First-principles data

When C24H20N2O6 (P-1) is calculated with r2SCAN+rVV10, the mh at 11° to the (001) plane normal is 8.0 mₑ and the effective mass of holes at 12° to the b-axis is 16 mₑ.
We ran r2SCAN on PtGd2BaO5 (P4/mbm) and found that its m* of holes parallel to the (001) plane is 5.0 mₑ and its hole effective mass along the c axis is 1.1 mₑ.
When Al4Ba3O9 (P-1) is calculated with r2SCAN, the m* of holes at 6° from the a-axis is 5.0 mₑ and the hole mass 12° off the (010) normal is 20 mₑ.
When Na3Y2UTe6 (C2/m) is calculated with r2SCAN+rVV10, the m*h,b is 25 mₑ and the m* of holes at 3° from the a-axis is 37 mₑ.
When Bi12FeO20 (I222) is calculated with r2SCAN+U, the hole effective mass along the c axis is 5.8 mₑ, the m*h,b is 6.4 mₑ and the effective mass of holes in the a direction is 33 mₑ.
When Ac2N2Se (C2/c) is calculated with r2SCAN, the m*h,b is 0.33 mₑ, the mh* at 21° from [10−1] is 1.7 mₑ and the mh* at 19° from [101] is 7.9 mₑ.
We ran r2SCAN+rVV10 on AgNaKCl3 (P2_1/m) and found that its m*h,b is 1.3 mₑ and its m* of holes at 2° from the a-axis is 48 mₑ.
When YKCl4 (P2/c) is calculated with r2SCAN+rVV10, the mh* at 6° from [101] is 2.7 mₑ, the m*h,b is 3.0 mₑ and the mh* at 6° from [10−1] is 6.7 mₑ.